Relaxed structures from a DFT study of N on Si's site at the C core of the basal 90° Shockley partial in SiC (P63mc)

They can include metastable forms and reference structures, such as a clean host or a free molecule. Learned potentials proposed many of the starting structures, and made any amorphous part.

The defect in the dipole's cell (C448NSi447, charge +1), relaxed in r2SCAN:
896
Lattice="19.5527 -20.1928 -1.5565 17.7566 20.1928 1.5522 0 0 12.3107" pbc="T T T"
Si 8.925 -2.428 -0.127
C 17.581 -17.964 -0.011
Si 19.372 -17.341 -0.005
C 19.457 -15.448 -0.008
Si 15.94 -14.793 -0.01
Si 21.245 -14.823 -0.008
C 15.971 -12.901 -0.011
C 21.285 -12.92 -0.012
Si 14.206 -12.272 -0.011
Si 19.512 -12.286 -0.011
Si 24.855 -12.313 -0.021
C 14.204 -10.396 -0.012
C 19.52 -10.392 -0.013
C 24.867 -10.402 -0.016
Si 12.428 -9.787 -0.012
Si 17.741 -9.761 -0.013
Si 23.084 -9.756 -0.014
Si 28.433 -9.766 -0.02
C 12.408 -7.91 -0.015
C 17.716 -7.865 -0.015
C 23.075 -7.845 -0.013
C 28.442 -7.837 -0.012
Si 8.878 -7.358 -0.026
Si 14.165 -7.273 -0.014
Si 19.487 -7.237 -0.014
Si 24.858 -7.2 -0.012
Si 30.234 -7.209 -0.02
C 8.88 -5.509 -0.048
C 14.119 -5.388 -0.016
C 19.429 -5.345 -0.016
C 24.827 -5.287 -0.008
C 30.26 -5.292 -0.023
Si 10.634 -4.897 -0.004
Si 5.405 -4.817 -0.008
Si 15.865 -4.739 -0.014
Si 21.197 -4.704 -0.016
Si 32.08 -4.691 -0.012
Si 26.617 -4.62 0.027
C 10.624 -3.071 0.016
C 5.489 -2.93 0
C 15.753 -2.844 -0.015
C 21.076 -2.808 -0.021
C 32.163 -2.785 -0.016
Si 3.787 -2.241 0.023
Si 13.967 -2.24 -0.009
Si 19.254 -2.194 -0.02
Si 24.639 -2.116 0.006
Si 30.374 -2.108 -0.029
C 13.74 -0.355 -0.007
C 19.032 -0.309 -0.025
C 36.014 -0.303 -0.002
C 26.561 -2.685 0.088
C 4.057 -0.349 0.084
Si 5.931 0.236 0.142
Si 11.956 0.244 0.102
Si 27.17 0.537 0.367
Si 9.368 0.201 1.284
C 8.051 -3.051 1.409
Si 25.077 0.534 1.397
C 8.965 2.09 1.437
C 20.235 -17.98 1.538
C 22.124 -15.466 1.533
C 16.808 -15.43 1.529
Si 23.923 -14.852 1.525
Si 18.586 -14.806 1.529
C 13.327 -12.879 1.529
C 18.624 -12.909 1.527
C 23.957 -12.941 1.521
Si 16.857 -12.278 1.527
Si 22.18 -12.295 1.526
C 11.55 -10.406 1.529
C 16.859 -10.392 1.525
C 22.191 -10.394 1.525
C 27.54 -10.414 1.52
Si 9.772 -9.808 1.528
Si 15.083 -9.771 1.526
Si 20.408 -9.76 1.526
Si 25.761 -9.757 1.523
C 9.762 -7.942 1.519
C 15.058 -7.884 1.523
C 20.389 -7.859 1.525
C 25.761 -7.835 1.526
Si 11.527 -7.326 1.533
Si 16.821 -7.251 1.525
Si 22.166 -7.225 1.525
Si 27.548 -7.191 1.531
C 6.248 -5.464 1.529
C 11.505 -5.465 1.54
C 16.765 -5.363 1.523
C 22.115 -5.329 1.524
C 27.556 -5.271 1.543
Si 8.018 -4.895 1.48
Si 13.234 -4.781 1.528
Si 18.522 -4.722 1.523
Si 23.89 -4.676 1.528
Si 29.384 -4.658 1.531
C 13.154 -2.886 1.533
C 18.402 -2.828 1.521
C 23.77 -2.781 1.529
C 29.453 -2.76 1.532
Si 11.378 -2.309 1.541
Si 16.6 -2.213 1.525
Si 21.933 -2.174 1.522
Si 33.117 -2.174 1.528
C 16.374 -0.326 1.533
C 21.684 -0.292 1.517
C 33.362 -0.281 1.502
Si 19.885 0.33 1.521
Si 35.163 0.337 1.527
Si 29.926 0.395 1.523
C 14.383 2.182 1.529
C 19.726 2.222 1.528
C 24.912 2.386 1.546
Si 10.749 2.754 1.509
Si 16.158 2.827 1.529
Si 21.473 2.866 1.531
Si 31.859 2.895 1.545
C 10.694 4.65 1.519
C 5.255 4.693 1.538
C 16.071 4.714 1.531
C 21.398 4.75 1.539
C 31.922 4.782 1.544
Si 7.062 5.301 1.508
Si 12.474 5.316 1.528
Si 17.843 5.358 1.534
Si 23.15 5.404 1.548
Si 28.428 5.459 1.548
C 7.083 7.221 1.523
C 12.447 7.222 1.532
C 17.8 7.252 1.538
C 23.12 7.283 1.546
C 28.427 7.325 1.544
Si 10.657 7.844 1.527
Si 16.016 7.872 1.536
Si 21.344 7.888 1.542
Si 26.652 7.916 1.549
C 10.658 9.763 1.535
C 16.008 9.764 1.54
C 21.329 9.765 1.542
C 26.644 9.778 1.541
Si 14.23 10.401 1.539
Si 19.558 10.397 1.542
Si 24.866 10.381 1.543
C 24.862 12.248 1.541
C 14.251 12.306 1.544
C 19.57 12.287 1.546
Si 16.039 12.929 1.546
Si 21.345 12.897 1.546
C 2.889 -2.872 1.554
Si 6.362 -2.365 1.554
Si 27.66 -2.094 1.605
C 11.134 -0.415 1.636
C 1.347 -0.317 1.558
Si 3.153 0.301 1.579
Si 14.557 0.292 1.554
C 3.359 2.192 1.558
C 30.084 2.289 1.558
Si 5.186 2.793 1.553
Si 26.665 2.991 1.599
C 26.667 4.847 1.572
C 16.095 14.823 1.551
C 21.387 14.779 1.551
Si 17.89 15.449 1.554
C 18.005 17.346 1.562
Si 16.256 17.994 1.556
C 28.155 -0.24 1.735
C 6.747 -0.531 1.792
C 8.275 -0.542 2.544
Si 8.801 -2.369 2.937
C 8.876 -5.483 3.038
Si 24.68 -2.12 3.038
C 24.406 -0.238 2.994
C 30.82 -0.249 3.014
Si 22.551 0.36 3.038
Si 7.939 2.718 2.988
C 7.958 4.637 3.029
C 17.577 -17.963 3.068
Si 19.368 -17.34 3.073
C 19.455 -15.447 3.07
Si 15.951 -14.779 3.068
Si 21.243 -14.822 3.069
C 15.978 -12.893 3.068
C 21.284 -12.92 3.065
Si 14.209 -12.274 3.069
Si 19.511 -12.286 3.066
Si 24.856 -12.313 3.058
C 14.207 -10.399 3.067
C 19.52 -10.393 3.065
C 24.868 -10.402 3.062
Si 12.431 -9.792 3.068
Si 17.741 -9.763 3.065
Si 23.084 -9.756 3.064
Si 28.433 -9.764 3.061
C 12.415 -7.921 3.067
C 17.716 -7.869 3.064
C 23.075 -7.845 3.064
C 28.441 -7.835 3.071
Si 8.88 -7.344 3.056
Si 14.17 -7.279 3.063
Si 19.487 -7.239 3.064
Si 24.858 -7.201 3.065
Si 30.234 -7.209 3.073
C 14.128 -5.399 3.061
C 19.43 -5.349 3.063
C 24.829 -5.29 3.065
C 30.262 -5.292 3.082
Si 5.405 -4.822 3.079
Si 10.613 -4.834 3.061
Si 15.87 -4.743 3.063
Si 21.197 -4.707 3.063
Si 32.087 -4.698 3.074
Si 26.62 -4.622 3.072
C 5.492 -2.943 3.098
C 10.569 -2.938 3.076
C 15.764 -2.847 3.065
C 21.075 -2.814 3.061
C 32.182 -2.803 3.079
C 26.569 -2.69 3.075
Si 3.781 -2.249 3.096
Si 13.976 -2.244 3.072
Si 19.26 -2.197 3.06
Si 30.412 -2.112 3.069
C 3.975 -0.35 3.124
C 13.699 -0.36 3.119
C 19.041 -0.313 3.055
C 36.002 -0.301 3.079
Si 0.505 0.321 3.099
Si 17.247 0.316 3.059
Si 32.564 0.361 3.053
C 6.072 2.128 3.08
C 11.67 2.123 3.074
C 17.075 2.208 3.061
C 22.356 2.247 3.072
C 32.712 2.256 3.077
C 27.528 2.378 3.146
Si 2.49 2.83 3.099
Si 13.46 2.791 3.071
Si 18.832 2.847 3.064
Si 24.074 2.93 3.095
Si 34.487 2.872 3.079
Si 29.278 3 3.092
C 13.382 4.684 3.067
C 18.745 4.732 3.071
C 24.033 4.801 3.097
C 29.302 4.853 3.083
Si 9.759 5.279 3.055
Si 15.164 5.341 3.07
Si 20.506 5.376 3.076
Si 25.785 5.445 3.106
Si 31.072 5.438 3.082
C 9.761 7.202 3.067
C 15.125 7.24 3.075
C 20.465 7.263 3.08
C 25.771 7.312 3.091
Si 7.98 7.859 3.066
Si 13.336 7.862 3.073
Si 18.687 7.881 3.077
Si 23.996 7.903 3.086
Si 29.312 7.921 3.083
C 13.333 9.765 3.078
C 18.673 9.766 3.08
C 23.983 9.77 3.082
Si 11.553 10.414 3.076
Si 16.9 10.401 3.079
Si 22.21 10.389 3.082
C 11.567 12.338 3.082
C 16.918 12.297 3.084
C 22.213 12.268 3.085
Si 13.365 12.949 3.082
Si 18.699 12.918 3.086
Si 23.985 12.862 3.081
C 13.411 14.849 3.085
C 18.752 14.808 3.091
Si 20.537 15.426 3.093
Si 15.221 15.467 3.089
C 15.328 17.365 3.092
Si 18.91 17.979 3.102
Si 5.767 0.239 3.171
Si 11.826 0.227 3.198
Si 27.876 0.564 3.441
Si 8.342 0.211 4.356
C 8.063 -3.001 4.532
Si 29.97 0.54 4.472
C 8.803 2.079 4.518
C 20.233 -17.977 4.612
Si 22.039 -17.358 4.618
C 22.122 -15.464 4.608
C 16.806 -15.432 4.608
Si 18.585 -14.808 4.609
Si 23.921 -14.85 4.601
C 13.324 -12.886 4.608
C 18.624 -12.91 4.606
C 23.955 -12.94 4.598
Si 16.857 -12.278 4.607
Si 22.179 -12.295 4.603
C 11.55 -10.407 4.606
C 16.859 -10.393 4.606
C 22.191 -10.394 4.603
C 27.54 -10.417 4.598
Si 9.774 -9.808 4.603
Si 15.084 -9.771 4.605
Si 20.408 -9.759 4.604
Si 25.761 -9.757 4.601
C 9.766 -7.943 4.593
C 15.06 -7.885 4.604
C 20.39 -7.857 4.603
C 25.76 -7.833 4.605
Si 11.525 -7.318 4.598
Si 16.822 -7.253 4.603
Si 22.168 -7.222 4.603
Si 27.544 -7.181 4.61
C 6.258 -5.46 4.61
C 11.503 -5.446 4.596
C 16.768 -5.365 4.602
C 22.122 -5.324 4.603
C 27.533 -5.247 4.622
Si 8.021 -4.866 4.575
Si 13.246 -4.795 4.601
Si 18.524 -4.724 4.602
Si 23.901 -4.67 4.602
Si 29.338 -4.607 4.607
C 2.889 -2.865 4.634
C 13.179 -2.911 4.605
C 18.409 -2.83 4.601
C 23.805 -2.766 4.593
C 29.336 -2.632 4.604
Si 11.414 -2.365 4.638
Si 6.375 -2.3 4.632
Si 16.614 -2.214 4.599
Si 21.947 -2.173 4.594
Si 33.127 -2.174 4.61
C 1.361 -0.317 4.649
C 16.413 -0.326 4.6
C 21.69 -0.293 4.569
C 33.361 -0.282 4.608
Si 14.616 0.297 4.599
Si 19.893 0.33 4.585
Si 35.16 0.338 4.62
Si 25.117 0.386 4.594
C 3.371 2.188 4.643
C 14.411 2.187 4.597
C 19.725 2.222 4.601
C 24.959 2.285 4.627
C 30.142 2.391 4.621
Si 10.685 2.695 4.577
Si 5.203 2.782 4.638
Si 16.176 2.833 4.6
Si 21.468 2.867 4.607
Si 31.893 2.938 4.618
C 10.661 4.619 4.599
C 5.26 4.685 4.621
C 16.08 4.719 4.606
C 21.397 4.752 4.615
C 26.664 4.834 4.648
C 31.942 4.811 4.62
Si 7.066 5.293 4.59
Si 12.458 5.302 4.601
Si 17.849 5.362 4.61
Si 23.145 5.417 4.624
Si 28.428 5.448 4.631
C 7.084 7.218 4.603
C 12.439 7.216 4.609
C 17.803 7.254 4.616
C 23.117 7.291 4.624
C 28.427 7.318 4.624
Si 10.655 7.851 4.608
Si 16.019 7.875 4.613
Si 21.342 7.892 4.62
Si 26.653 7.915 4.628
C 10.657 9.767 4.615
C 16.008 9.767 4.617
C 21.328 9.768 4.621
C 26.644 9.776 4.62
Si 14.23 10.404 4.617
Si 19.558 10.398 4.62
Si 24.868 10.383 4.621
C 14.25 12.31 4.621
C 19.57 12.287 4.624
C 24.865 12.254 4.619
Si 16.039 12.931 4.623
Si 21.344 12.897 4.625
C 16.094 14.824 4.627
C 21.386 14.778 4.631
Si 17.89 15.451 4.631
C 18.004 17.349 4.639
Si 16.252 17.995 4.633
Si 27.378 -2.065 4.67
C 6.593 -0.403 4.719
Si 3.18 0.298 4.678
Si 26.67 2.973 4.673
C 26.892 -0.233 4.794
C 11.03 -0.538 4.864
C 9.506 -0.538 5.603
Si 8.974 -2.377 6.011
C 17.581 -17.964 6.144
C 19.457 -15.447 6.148
Si 15.94 -14.793 6.146
Si 21.244 -14.823 6.148
C 15.971 -12.901 6.145
C 21.285 -12.92 6.143
Si 14.207 -12.272 6.145
Si 19.512 -12.286 6.144
Si 24.854 -12.313 6.136
C 14.205 -10.396 6.144
C 19.52 -10.392 6.143
C 24.867 -10.402 6.14
Si 12.429 -9.788 6.144
Si 17.742 -9.761 6.144
Si 23.084 -9.756 6.142
Si 28.434 -9.766 6.137
C 12.41 -7.911 6.142
C 17.717 -7.866 6.144
C 23.075 -7.845 6.143
C 28.442 -7.837 6.144
Si 8.884 -7.35 6.128
Si 14.17 -7.28 6.143
Si 19.488 -7.238 6.143
Si 24.857 -7.2 6.144
Si 30.234 -7.209 6.136
C 8.894 -5.496 6.108
C 14.128 -5.398 6.144
C 19.432 -5.347 6.142
C 24.827 -5.288 6.148
C 30.26 -5.292 6.133
Si 5.406 -4.813 6.147
Si 15.874 -4.744 6.141
Si 21.199 -4.705 6.141
Si 32.08 -4.691 6.144
C 15.774 -2.85 6.14
C 21.081 -2.809 6.137
C 32.163 -2.785 6.14
Si 13.998 -2.25 6.136
Si 19.264 -2.196 6.139
Si 30.374 -2.108 6.126
C 13.804 -0.356 6.141
C 19.057 -0.31 6.139
C 24.23 -0.262 6.097
C 30.643 -0.216 6.079
Si 17.254 0.319 6.138
Si 22.488 0.351 6.121
Si 32.497 0.372 6.126
C 11.715 2.13 6.1
C 17.083 2.209 6.139
C 22.347 2.247 6.143
Si 7.954 2.722 6.1
Si 13.49 2.817 6.12
Si 18.839 2.847 6.143
Si 24.068 2.934 6.149
C 7.965 4.638 6.129
C 13.393 4.697 6.137
C 18.747 4.733 6.15
Si 9.765 5.271 6.137
Si 15.173 5.348 6.142
C 9.765 7.198 6.149
C 15.128 7.243 6.15
Si 7.98 7.857 6.146
Si 13.338 7.86 6.148
Si 19.371 -17.341 6.151
Si 10.646 -4.871 6.155
Si 26.617 -4.62 6.183
C 10.663 -3.022 6.181
C 5.49 -2.925 6.156
C 26.561 -2.685 6.243
Si 3.788 -2.239 6.179
Si 24.64 -2.116 6.162
C 4.056 -0.346 6.241
C 36.012 -0.303 6.153
Si 0.499 0.323 6.174
Si 12.038 0.263 6.169
C 6.105 2.139 6.197
C 32.7 2.258 6.156
C 27.515 2.353 6.225
Si 29.27 2.947 6.175
Si 34.482 2.869 6.16
C 24.03 4.803 6.156
C 29.295 4.821 6.169
Si 20.508 5.376 6.155
Si 25.785 5.443 6.18
Si 31.065 5.427 6.16
C 20.466 7.264 6.158
C 25.771 7.311 6.168
Si 18.688 7.882 6.156
Si 23.996 7.904 6.163
Si 29.312 7.921 6.161
C 13.334 9.762 6.154
C 18.673 9.767 6.158
C 23.984 9.771 6.16
Si 11.555 10.411 6.155
Si 16.899 10.4 6.158
Si 22.212 10.391 6.16
C 11.574 12.327 6.16
C 16.917 12.298 6.162
C 22.217 12.271 6.162
Si 13.368 12.947 6.162
Si 18.698 12.919 6.164
Si 23.991 12.865 6.16
C 13.416 14.846 6.167
C 18.752 14.809 6.169
Si 20.536 15.429 6.172
Si 15.223 15.466 6.168
C 15.334 17.364 6.172
Si 18.911 17.98 6.183
Si 5.931 0.244 6.3
Si 27.169 0.537 6.522
Si 9.457 0.246 7.437
C 8.07 -3.031 7.542
Si 8.025 -4.88 7.626
Si 25.077 0.534 7.553
C 8.983 2.1 7.583
Si 10.778 2.728 7.626
C 20.234 -17.979 7.693
C 22.122 -15.466 7.689
C 16.808 -15.43 7.684
Si 23.921 -14.852 7.681
Si 18.585 -14.806 7.685
C 13.327 -12.879 7.684
C 18.624 -12.909 7.683
C 23.955 -12.942 7.677
Si 16.857 -12.278 7.683
Si 22.179 -12.295 7.681
C 11.55 -10.406 7.684
C 16.859 -10.393 7.682
C 22.191 -10.394 7.681
C 27.543 -10.418 7.675
Si 9.773 -9.806 7.682
Si 15.084 -9.771 7.683
Si 20.408 -9.76 7.682
Si 25.762 -9.759 7.678
C 9.765 -7.939 7.674
C 15.06 -7.884 7.683
C 20.389 -7.859 7.682
C 25.762 -7.836 7.682
Si 11.528 -7.322 7.686
Si 16.821 -7.25 7.683
Si 22.166 -7.225 7.682
Si 27.549 -7.191 7.687
C 6.255 -5.457 7.682
C 11.51 -5.456 7.693
C 16.765 -5.359 7.684
C 22.115 -5.33 7.682
C 27.556 -5.271 7.699
Si 13.242 -4.787 7.681
Si 18.523 -4.722 7.681
Si 23.89 -4.676 7.684
Si 29.384 -4.658 7.686
C 2.887 -2.872 7.707
C 13.174 -2.89 7.678
C 18.403 -2.827 7.68
C 23.771 -2.782 7.686
C 29.453 -2.76 7.687
Si 6.374 -2.358 7.7
Si 11.434 -2.279 7.714
Si 16.605 -2.21 7.68
Si 21.935 -2.174 7.681
Si 33.116 -2.174 7.684
C 1.346 -0.317 7.713
C 16.395 -0.323 7.689
C 21.688 -0.292 7.678
C 33.361 -0.281 7.657
Si 3.151 0.303 7.733
Si 14.61 0.326 7.655
Si 19.892 0.332 7.684
Si 35.162 0.337 7.683
Si 29.926 0.395 7.679
C 3.358 2.194 7.715
C 14.422 2.198 7.658
C 19.728 2.223 7.685
C 30.084 2.289 7.713
C 24.912 2.386 7.702
Si 5.185 2.796 7.71
Si 16.186 2.84 7.674
Si 21.474 2.867 7.687
Si 31.859 2.895 7.7
C 10.71 4.628 7.682
C 5.253 4.695 7.696
C 16.08 4.721 7.683
C 21.4 4.751 7.695
C 26.667 4.847 7.728
C 31.922 4.782 7.699
Si 7.06 5.301 7.668
Si 12.481 5.312 7.679
Si 17.85 5.364 7.689
Si 23.151 5.405 7.703
Si 28.428 5.459 7.703
C 7.081 7.221 7.682
C 12.448 7.218 7.687
C 17.803 7.255 7.693
C 23.121 7.284 7.702
C 28.427 7.324 7.699
Si 10.658 7.846 7.688
Si 16.017 7.872 7.692
Si 21.345 7.889 7.698
Si 26.652 7.916 7.705
C 10.659 9.763 7.693
C 16.008 9.764 7.696
C 21.33 9.766 7.698
C 26.645 9.778 7.697
Si 14.23 10.401 7.696
Si 19.559 10.398 7.698
Si 24.869 10.384 7.698
C 14.251 12.306 7.7
C 19.572 12.288 7.702
C 24.868 12.254 7.697
Si 16.039 12.929 7.702
Si 21.346 12.899 7.702
C 16.094 14.823 7.706
C 21.388 14.781 7.706
Si 17.889 15.45 7.709
C 18.004 17.346 7.717
Si 16.255 17.995 7.711
Si 27.66 -2.093 7.76
C 11.326 -0.286 7.848
Si 26.664 2.991 7.755
C 6.773 -0.523 7.935
C 28.155 -0.239 7.89
C 8.319 -0.536 8.672
N 12.109 0.368 8.909
Si 8.804 -2.367 9.081
C 11.788 1.9 9.136
Si 7.95 2.707 9.142
C 17.577 -17.963 9.224
Si 19.368 -17.34 9.229
C 19.454 -15.447 9.225
Si 15.951 -14.779 9.224
Si 21.242 -14.822 9.225
C 15.978 -12.893 9.223
C 21.283 -12.92 9.221
Si 14.209 -12.274 9.224
Si 19.511 -12.286 9.222
Si 24.857 -12.315 9.213
C 14.206 -10.399 9.223
C 19.519 -10.393 9.221
C 24.869 -10.404 9.217
Si 12.431 -9.791 9.222
Si 17.741 -9.762 9.221
Si 23.085 -9.757 9.219
Si 28.434 -9.767 9.216
C 12.416 -7.92 9.22
C 17.716 -7.867 9.221
C 23.076 -7.846 9.22
C 28.442 -7.837 9.226
Si 8.882 -7.34 9.208
Si 14.169 -7.277 9.221
Si 19.487 -7.238 9.221
Si 24.859 -7.202 9.22
Si 30.234 -7.209 9.228
C 8.879 -5.476 9.187
C 14.123 -5.392 9.22
C 19.429 -5.347 9.22
C 24.83 -5.291 9.22
C 30.262 -5.292 9.238
Si 5.405 -4.821 9.23
Si 10.616 -4.827 9.21
Si 15.859 -4.73 9.219
Si 21.196 -4.706 9.22
Si 32.087 -4.698 9.229
Si 26.621 -4.623 9.228
C 5.493 -2.942 9.241
C 10.572 -2.915 9.21
C 15.736 -2.818 9.217
C 21.072 -2.813 9.218
C 32.182 -2.803 9.235
C 26.569 -2.69 9.23
Si 3.782 -2.25 9.245
Si 13.93 -2.215 9.212
Si 19.256 -2.195 9.22
Si 24.68 -2.12 9.195
Si 30.412 -2.112 9.225
C 19.034 -0.31 9.216
C 36.002 -0.302 9.234
C 13.572 -0.238 9.172
C 24.407 -0.237 9.151
C 30.82 -0.249 9.17
Si 17.238 0.322 9.221
Si 22.553 0.361 9.197
Si 32.564 0.361 9.208
C 6.079 2.127 9.233
C 17.075 2.212 9.22
C 22.356 2.248 9.229
C 32.712 2.256 9.233
Si 13.513 2.77 9.207
Si 18.834 2.849 9.222
Si 34.486 2.872 9.234
Si 29.278 3 9.248
C 7.964 4.625 9.185
C 13.379 4.658 9.216
C 18.746 4.734 9.227
C 29.302 4.853 9.238
Si 9.769 5.252 9.211
Si 15.168 5.333 9.224
Si 20.507 5.377 9.232
Si 31.072 5.438 9.238
C 9.765 7.185 9.224
C 15.123 7.233 9.229
C 20.466 7.264 9.235
C 25.771 7.312 9.247
Si 7.982 7.853 9.223
Si 13.335 7.856 9.229
Si 18.687 7.882 9.233
Si 23.996 7.905 9.241
Si 29.311 7.921 9.239
C 13.333 9.761 9.234
C 18.673 9.767 9.236
C 23.984 9.772 9.237
Si 11.554 10.414 9.233
Si 16.9 10.4 9.235
Si 22.212 10.391 9.238
C 11.568 12.338 9.238
C 16.918 12.297 9.239
C 22.217 12.271 9.24
Si 13.366 12.949 9.238
Si 18.699 12.918 9.241
Si 23.989 12.867 9.235
C 13.411 14.849 9.24
C 18.752 14.808 9.246
Si 20.536 15.427 9.247
Si 15.22 15.467 9.244
C 15.328 17.365 9.247
C 3.979 -0.351 9.272
Si 5.772 0.238 9.314
Si 0.504 0.322 9.255
C 27.528 2.378 9.301
Si 2.489 2.831 9.255
Si 24.073 2.93 9.252
C 24.033 4.802 9.253
Si 25.785 5.445 9.261
Si 18.909 17.979 9.257
Si 27.876 0.564 9.596
Si 8.332 0.18 10.499
Si 29.97 0.54 10.627
C 9.764 -7.942 10.746
Si 11.525 -7.318 10.749
C 11.5 -5.447 10.744
Si 8.015 -4.876 10.724
C 8.052 -3.014 10.671
C 23.805 -2.766 10.748
C 16.342 -0.319 10.736
C 21.686 -0.291 10.726
Si 19.887 0.331 10.743
Si 25.118 0.387 10.749
C 8.814 2.034 10.666
Si 10.709 2.566 10.724
C 10.682 4.542 10.724
Si 7.067 5.285 10.744
C 20.234 -17.978 10.767
Si 22.04 -17.36 10.772
C 22.122 -15.465 10.762
C 16.806 -15.432 10.763
Si 23.921 -14.852 10.755
Si 18.585 -14.808 10.765
C 13.324 -12.886 10.763
C 18.623 -12.91 10.762
C 23.955 -12.941 10.752
Si 16.857 -12.278 10.763
Si 22.179 -12.295 10.758
C 11.55 -10.406 10.761
C 16.858 -10.392 10.761
C 22.191 -10.394 10.758
C 27.542 -10.421 10.752
Si 9.773 -9.807 10.757
Si 15.083 -9.769 10.761
Si 20.409 -9.759 10.759
Si 25.762 -9.759 10.756
C 15.058 -7.882 10.759
C 20.391 -7.857 10.759
C 25.761 -7.835 10.76
Si 16.819 -7.248 10.758
Si 22.169 -7.222 10.759
Si 27.544 -7.182 10.765
C 6.253 -5.465 10.763
C 16.76 -5.357 10.755
C 22.122 -5.324 10.758
C 27.533 -5.247 10.778
Si 13.234 -4.777 10.754
Si 18.518 -4.719 10.757
Si 23.901 -4.669 10.757
Si 29.338 -4.607 10.763
C 2.891 -2.866 10.787
C 13.143 -2.871 10.753
C 18.391 -2.824 10.754
C 29.336 -2.632 10.759
Si 11.358 -2.352 10.79
Si 6.367 -2.308 10.779
Si 16.588 -2.205 10.756
Si 21.945 -2.171 10.75
Si 33.127 -2.175 10.766
Si 27.379 -2.065 10.826
C 1.364 -0.318 10.802
C 33.362 -0.282 10.764
Si 3.183 0.296 10.831
Si 14.52 0.329 10.757
Si 35.16 0.338 10.776
C 3.373 2.186 10.797
C 14.405 2.202 10.764
C 19.722 2.223 10.76
C 24.959 2.285 10.783
C 30.142 2.391 10.776
Si 5.206 2.778 10.792
Si 16.175 2.833 10.762
Si 21.466 2.867 10.765
Si 31.893 2.938 10.774
Si 26.671 2.973 10.828
C 5.261 4.682 10.775
C 16.077 4.717 10.763
C 21.396 4.752 10.771
C 26.664 4.834 10.803
C 31.942 4.811 10.775
Si 12.46 5.275 10.755
Si 17.848 5.361 10.767
Si 23.144 5.417 10.779
Si 28.428 5.449 10.787
C 7.083 7.211 10.757
C 12.438 7.197 10.762
C 17.802 7.253 10.77
C 23.116 7.291 10.779
C 28.427 7.318 10.78
Si 10.657 7.842 10.76
Si 16.017 7.87 10.769
Si 21.342 7.891 10.775
Si 26.653 7.915 10.783
C 10.659 9.761 10.769
C 16.008 9.763 10.772
C 21.328 9.768 10.776
C 26.644 9.777 10.774
Si 14.23 10.402 10.772
Si 19.558 10.398 10.776
Si 24.869 10.385 10.775
C 14.25 12.308 10.776
C 19.57 12.287 10.779
C 24.867 12.257 10.773
Si 16.039 12.93 10.778
Si 21.345 12.897 10.779
C 16.094 14.824 10.782
C 21.386 14.778 10.784
Si 17.89 15.451 10.786
C 18.003 17.349 10.794
Si 16.252 17.995 10.789
C 6.583 -0.412 10.859
C 26.893 -0.233 10.95
C 10.821 -0.64 11.277
C 9.39 -0.599 11.818
C 30.643 -0.216 12.234
C 24.23 -0.261 12.252
Si 0.501 0.323 12.328
Si 17.213 0.317 12.292
Si 22.488 0.352 12.275
Si 32.497 0.372 12.281
C 6.107 2.132 12.348
C 11.696 2.113 12.286
C 17.069 2.207 12.301
C 22.347 2.247 12.299
C 32.7 2.258 12.312
Si 7.961 2.708 12.259
Si 13.47 2.805 12.295
Si 18.83 2.843 12.302
Si 24.068 2.934 12.305
Si 29.27 2.947 12.33
Si 34.482 2.869 12.316
C 7.968 4.626 12.277
C 13.386 4.687 12.299
C 18.743 4.73 12.306
C 24.03 4.803 12.311
C 29.295 4.821 12.324
Si 9.772 5.246 12.278
Si 15.166 5.342 12.301
Si 20.505 5.374 12.31
Si 25.785 5.443 12.335
Si 31.065 5.427 12.316
C 9.768 7.183 12.292
C 15.126 7.239 12.306
C 20.465 7.262 12.313
C 25.771 7.311 12.323
Si 7.983 7.85 12.296
Si 13.336 7.854 12.302
Si 18.686 7.88 12.311
Si 23.995 7.903 12.318
Si 29.312 7.922 12.316
C 13.334 9.759 12.307
C 18.673 9.766 12.313
C 23.984 9.77 12.314
Si 11.555 10.409 12.309
Si 16.899 10.399 12.312
Si 22.211 10.389 12.315
C 11.574 12.326 12.315
C 16.918 12.297 12.316
C 22.215 12.269 12.317
Si 13.368 12.946 12.317
Si 18.698 12.919 12.318
Si 23.988 12.862 12.315
C 13.416 14.845 12.322
C 18.752 14.809 12.324
Si 20.537 15.429 12.326
Si 15.224 15.465 12.323
C 15.335 17.364 12.328
Si 18.912 17.979 12.337
C 27.516 2.354 12.38
